Calculated properties

zincblende gallium arsenide (F-43m, No. 216), barium substitutional on gallium
functional: DFT-r2SCAN
number of unpaired electrons in the +1 charge state: 0.0
number of unpaired electrons in the 0 charge state: 1
number of unpaired electrons in the -1 charge state: 0.0
μ_Ba in the PAW sphere at defect charge state q = 0: 0.03 μB

amorphous MoO3 with 4.1 OH/nm² (model of the native oxide on Mo), reaction OH* + H2 → H* + H2O, 10 Pa gas pressure, 1.46 nm² cell
functional: transition-state theory on ωB97M-V//r2SCAN+rVV10
remark: r2SCAN+rVV10 missed its lab check on barriers; a higher saddle may lie on the way; a lower path may exist; one patch of a glass that a learned potential made
activation energy of the reaction from the adsorbed state, from the local Arrhenius slope at 250 °C: 1.55 eV
base-10 logarithm of the unimolecular rate constant from the adsorbed state in s⁻¹ at 250 °C: -3.9
log10(k_rev/s⁻¹) at 250 °C: 11.0
log10 of the fraction of impinging molecules that react at 250 °C: -18.6

CaRhIn4 (Pmma), r2SCAN structure, axes b < c < a
functional: LAK + Boltzmann transport with a constant relaxation time
remark: the same calculation in r2SCAN missed its lab check on Hall coefficients for a constant mean free path
ordinary R_H at 295 K (H ∥ a, low-field limit, negative if electron-like): 7.83 ×10⁻¹⁰ m³/C
ordinary low-field Hall coefficient R_H for B ∥ b at 295 K (negative for electrons): 10.7 ×10⁻¹⁰ m³/C
ordinary part of the weak-field Hall coefficient at 295 K for H//c (R_H < 0 if electron-like): 7.70 ×10⁻¹⁰ m³/C
orientation-averaged normal Hall coefficient at 295 K (low field, negative for n-type conduction): 8.76 ×10⁻¹⁰ m³/C

IGZO (InGaZnO4) (P2/m, No. 10), defect pair of an oxygen interstitial and an oxygen interstitial, no cation disorder, lowest-energy defect geometry at each charge
functional: DFT-HSE06
remark: the pair may not be bound; not checked against measurements
Ω_rel at q = 0: 19.2 Å^3
dE_f/dε for biaxial strain in the (001) plane, tension positive, q = 0: -286 meV/%
dE_f/dε (uniaxial stress ∥ [100], tensile ε > 0, q = 0): -58 meV/%

gas-phase dissociation GaMe2(NCO) → GaMe2 + NCO
functional: r2SCAN-D4//ωB97X-D3(BJ)
remark: not checked against measurements
bond dissociation energy (BDE) at 0 K: 4.55 eV

vapor-phase oxidative addition (OA) step Pt(PF3)3 + H2 → PtH2(PF3)3
functional: r2SCAN-D4//ωB97X-D3(BJ)
remark: the same calculation in ωB97M-V missed its lab check on activation energies; part of the path wasn't followed, so the barrier may be higher
singlet TS enthalpy at 298 K with respect to the isolated reactants (step 2 of 2): 13.7 kJ/mol

anatase TiO2 with 4 Te for Ti in 8 formula units, one quasi-random cell, stress-free, space group P1
functional: r2SCAN+rVV10
remark: not checked against measurements; the anatase cell is partly reconstructed; functionals give different forms of the anatase cell
calculated E_g: 2.7 eV

dinickel silicide (Ni2Si) (Pnma, No. 62), interstitial hydrogen (H_{i}) diffusion
functional: RPBE on rescaled r2SCAN geometries
remark: not checked against measurements; reaching this path from the most stable site may cost more
migration barrier for 3D diffusion without ZPE correction: 0.42 eV
E_m for 3D diffusion (incl. r2SCAN ZPE): 0.46 eV

amorphous Si40O70 (SiOₓ, x = 1.75), reaction Si-O + NH3 → Si-NH2 + H-O of one molecule with one Si-O bond, attack on the Si of an SiO4 unit at one 1.63 Å bond chosen for a low saddle point, leaving O shared by 2 Si with a bridging angle of 137°
functional: r2SCAN+rVV10
remark: barely checked against measurements; the glass is a bond-switching model; probably about 0.2 eV too low, to judge by coupled cluster on molecules
E_TS (vs. free gas + empty glass): 0.40 eV
E_a (from the molecule's lowest state next to the bond): 1.01 eV

aqueous conversion of [Ru(C3H2O4)(H2O)4]⁺ (octahedral, doublet, ligand bound by 2 carboxyl O) to [Ru(C3H3O4)(OH)(H2O)4]⁺ (octahedral, doublet, ligand bound by 1 carboxyl O, protonated at carboxyl O), balanced by liquid water; ligand, in any protonation state: malonate
functional: ωB97M-V/SMD//B3LYP-D4 with 12 explicit outer waters and a learned potential's vibrations
remark: not checked against measurements; unsure by about 10 kJ/mol
standard Gibbs energy change at 25 °C: 40.0 kJ/mol

Ga-O bond breaking by HCl(aq) in Ga2O3 modeled as a Ga(OH)2(H2O)-OGa(OH)2(H2O) cluster, with 3 extra waters treated explicitly, 1 mol L⁻¹ preassembled etchant, metal first coordinates the incoming group
functional: LC-ωPBE-D3(BJ)/SMD//B3LYP-D4
remark: this method missed its lab check; includes the metal's uptake of water; the metal may hold too few waters; forms with a further bridge, which can be much lower, were left out
free energy of the pre-reaction complex with respect to the isolated reactants at 25 °C: -28.8 kJ/mol
first transition-state free energy referenced to the reactants at infinite separation (gallium–chlorine bond formation, 25 °C): -3.8 kJ/mol
Gibbs free energy change from the separated reactants to the bond-intact intermediate bearing a new non-water ligand on the metal center at 25 °C: -44.1 kJ/mol
G_rel(TS2) at 25 °C (Ga–O bond rupture, isolated reactants = 0): -13.9 kJ/mol
Gibbs free energy of the product complex relative to the separated reactants at 25 °C: -29.6 kJ/mol

gaseous SiO, name: silicon monoxide
functional: r2SCAN-D4//ωB97X-D3(BJ)
remark: not checked against measurements; more diffuse functions might bind the anion more
adiabatic electron affinity (AEA): 0.30 eV
first VDE of the corresponding monoanion: 0.33 eV

osmium (Os) (P6_3/mmc, No. 194), self-supporting film (orientation (10-10), thickness 3.09 nm), slab of 26 atomic layers cleaved to leave Os 0.79 Å above the underlying plane on each face
functional: DFT-r2SCAN
remark: not checked against measurements; magnetic here, unlike the bulk, perhaps spuriously
energy per atom relative to the bulk crystal at 0 K: 0.207 eV/atom
effective surface energy γ_eff at 0 K (excess energy per nominal area): 3.65 J/m2

gas-phase reaction Ru(CO)4(N2) → Ru(CO)3(N2) + CO
functional: r2SCAN-D4//PBE0-D3(BJ)
remark: this method missed its lab check
ΔH_diss(298 K) of the bond: 128.5 kJ/mol

bare TiN(100) surface, surface N atom (bonded to 5 Ti, and to Si of the adsorbate; 0.3 Å above the adsorbate-free surface's top heavy atom) beside the adsorbed product of the step SiMe3(NMe2) → SiMe3* + NMe2*, areal coverage of 0.86 per square nanometer
functional: PBEsol ΔSCF on r2SCAN+rVV10 geometries
remark: its lab check passed, but had no case like this; the product may have lower forms
N 1s binding energy (referenced to the Fermi level, calibrated to one measured line): 397.73 eV
nitrogen 1s core-electron binding energy shift (ΔCEBE) from the same level in the substrate: 0.29 eV

amorphous Si3N4 with 4.3 NH2 and 4.3 NH per nm², tetrakis(tert-butoxo)hafnium adsorbed on a full inhibitor layer of acetic acid (bound by AcOH + NH2* → C2H3O2* + NH3; 4.3 per nm²), 1.16 nm² cell, gas at 10 Pa
functional: transition-state theory on HSE06-D3(BJ)//r2SCAN+rVV10
remark: not checked against measurements; crowded by its periodic images; one patch of a glass that a learned potential made; the slab has a lower form; with estimated vibrations
base-10 logarithm of the equilibrium fractional coverage of the intact adsorbate at 250 °C, without reactions: -8.7

Ni substitutional at the Se site of freestanding single-layer 1T-PtSe2
functional: rev-vdW-DF2
remark: an unsure charge correction; such values missed their lab check
(−/2−) defect level above the top of the valence band: 2.29 eV
(−/2−) defect level below the bottom of the conduction band: -0.98 eV
vacuum-aligned ε(-1/-2): -3.58 eV

gas-phase DEA channel La(NH2) + e⁻ → La⁻ + NH2
functional: PBE0-D3(BJ)//ωB97X-D3(BJ)
remark: not checked against measurements; an atom's spin-orbit lowering may be too small
reaction threshold energy from thermochemistry at 0 K: 3.53 eV

perovskite SrTiO3 with 1 Sc and 1 Ta both substituting for Ti per 8 formula units, most favorable arrangement found, cell and ions relaxed, space group P1, pseudo-cubic axes with a ≤ b ≤ c, monodomain fixed-strain response at 0 K
functional: r2SCAN+rVV10 with PBEsol's Born charges and ε∞
remark: this method missed its lab check; a very soft mode makes the permittivity uncertain along one axis; functionals give different space groups; the cell is polar, so this may be a frozen ferroelectric's response; omits the quantum motion that keeps real SrTiO3 non-polar
⟨ε_s⟩: 168
static κ along the a axis: 197
static dielectric constant along b: 232
total (ionic + electronic) dielectric constant in the c direction: 73.8

gas-phase reaction Mo(CO)5 + C6H5OH → MoH(OC6H5)(CO)5, second reactant: a molecular model of a phenolic hydroxyl; surface modeled: an oxidised carbon mask, or a resist
functional: ωB97X-D3(BJ)
activation entropy at 298 K and 1 bar relative to the separated reactants on the singlet surface: -166.8 J/(mol K)
ΔZPVE from the separated reactants to the singlet TS: -12.6 kJ/mol

aqueous half-reaction [Co(NH3)3(H2O)3]³⁺ + e⁻ ⇌ [Co(NH3)3(H2O)3]²⁺
functional: r2SCAN-D4/SMD//B3LYP-D4 with 12 explicit outer waters
remark: the method's mean absolute error on like measurements is 0.30 V; a species may have a lower form
E° vs SHE: 0.40 V

gas-phase dissociative electron attachment e⁻ + TiMeF → TiMe + F⁻
functional: B2GP-PLYP-D3(BJ)//ωB97X-D3(BJ)
remark: not checked against measurements
reaction threshold energy from thermochemistry at 0 K: 3.06 eV

gas-phase reaction Rh(acac)3 + H2O → Rh(OH)(acac)2 + Hacac, acac: acetylacetonato
functional: transition-state theory on ωB97M-V//PBE0-D3(BJ)
remark: not checked against measurements; the saddle lies below the separated products; a lower saddle may have been missed; the barrier from the reactants' complex may be much higher
log10 of the pseudo-first-order rate constant in s⁻¹ at 100 Pa of co-reactant and 200 °C: -8.3
log10 of the pseudo-first-order rate constant in s⁻¹ at 100 Pa of co-reactant and 300 °C: -6.3
log10 of the pseudo-first-order rate constant in s⁻¹ at 100 Pa of co-reactant and 400 °C: -4.9

α-cristobalite SiO2(101) with 4.9 OCH3 per nm², reaction aniline → C6H6N(CH3)* + H* (in which the surface's O-C bond parts, with what it took from the surface in brackets), 1.63 nm² cell
functional: rev-vdW-DF2//r2SCAN+rVV10
remark: r2SCAN+rVV10 missed its lab check on barriers
activation barrier from the adsorbed state: 2.58 eV
transition-state energy relative to the separated reactants: 2.02 eV